Calculated properties

crystal & system & functional & remark & ⟨Z*aa⟩ of Ti [e] & average Born effective charge of Ti along the b axis [e] & average c-axis Born charge of titanium [e] & ⟨Z*aa⟩ of B [e] & average Born effective charge of B along the b axis [e] & average c-axis Born charge of boron [e] \\
\hline
(B, F) co-doped rutile TiO2 with 1 B replacing Ti and 1 F replacing O in 16 formula units & lowest-energy arrangement identified, zero stress, space group P1, ideal rutile cell setting with a ≤ b & PBEsol on r²SCAN+rVV10 geometries & not checked against measurements; the rutile cell can't hold a distortion that may lower it & 5.91 & 6.01 & 7.20 & 3.16 & 1.44 & 3.88 \\